First-principles data

- Ti3Ni2Rh2 [C2/m]: r2SCAN (remark: metallic, and in good metals electrons carry most of the heat) B/G 3.37, longitudinal sound velocity v_L 5.74 km/s, shear-wave speed c_s 2.65 km/s, average elastic wave velocity v_m 2.98 km/s, Debye temperature (Θ_D) 371 K, minimum phonon thermal conductivity 1.1 W/(m·K)
- C15H12O4 [P2_1]: HSE06 calculated energy gap 2.8 eV
- MoSbOF9 [P2_1/c]: r2SCAN+rVV10 calculated spin-orbit-corrected direct band-gap energy 4.14 eV
- TiAg4Zn5 [P4/mmm]: r2SCAN CIELAB lightness 85, CIE 1976 a* coordinate -3, CIELAB yellow-blue coordinate b* 4, CIE 1976 a,b chroma 5